Within MACE-MPA-0 (machine-learned potential), a V(Gd) (q = 0) center (20-fold site) in Co4GdB (P6/mmm, #191) (36 atoms per supercell, pure elements as reference) is found to have a formation energy of 3.10 eV.
the α-Zr2N2S (11-20) surface (t_film = 3.6 Å) was studied in HSE03, where its electron affinity equals 3.59 eV.
the InCu (100) surface (I4/m, #87) (t_film = 4.7 Å) was studied in SevenNet-0 (machine-learned potential), where its surface energy equals 0.65 J/m².
In2Al2GaBP6 (Cm, #8) was studied in PBEsol+D3(BJ) (remark: doubtful: it includes the strain energy of another functional's geometry), where its formation energy equals -0.22 eV per atom.
W3MoO12 (Cm, #8) was studied in vdW-DF-C09 (remark: doubtful), where its mean electron effective mass equals 0.54 electron masses.
Within sX-LDA, InGaAl4P6 (P1) is found to have a calculated band gap of 1.90 eV.
Within HSE06, the Ag2Te2S (010) surface (C2/m, #12) (t_film = 4.2 Å) is found to have an electron affinity of 5.44 eV.
the InZnAgSe3 (010) surface (Cm, #8) (t_film = 6.2 Å) was studied in PBEsol, where its surface energy equals 0.37 J/m².
Within PBEsol, the (100) surface of BaWFeP2 (I-4m2) (5.8 Å film) is found to have a density of states within about 0.2 eV of the Fermi level of 0.664 states/eV per atom, a spin polarisation near the Fermi level of -45.22 % and a largest spin moment on one atom of 2.136 μB.
Within LDA, a P(Ni) (q = 0) center in NiSiP2 (P-4m2, #115) (supercell size: 32 atoms) is found to have a density of states within about 0.4 eV of the Fermi level of 0.343 states/eV per atom.
Within SevenNet-l3i5 (machine-learned potential), In2Ga3AsSb4 (Imm2) is found to have a volume of 31.0 Å³ per atom.
Within PBEsol, AgHg2GaSe4 (I-42m) is found to have a calculated gap between filled and empty levels of 0.000 eV.
A Si(Pt) (q = 0) center in Pt2EuSi2 (Fmmm, #69) (supercell size: 30 atoms) was studied in HSE06, where its density of states within about 0.4 eV of the Fermi level equals 0.376 states/eV per atom, its net spin moment of the cell equals 0.001 μB and its largest spin moment on one atom equals 6.888 μB.
Within rMS-RPBEl, Pd2Ca3As4 (C2/m, #12) is found to have a density of states within about 0.2 eV of the Fermi level of 0.327 states/eV per atom.
Within optB88-vdW, the AlGaCu (100) surface (P4/nmm, #129) (t_film = 10.2 Å) (remark: doubtful) is found to have a density of states within about 0.2 eV of the Fermi level of 0.281 states/eV per atom.
Within PBEsol, a V(Ta) (q = 0) center in PtRuTa2 (I4/mmm, #139) (32 atoms per supercell, pure elements as reference) is found to have a formation energy of 2.67 eV.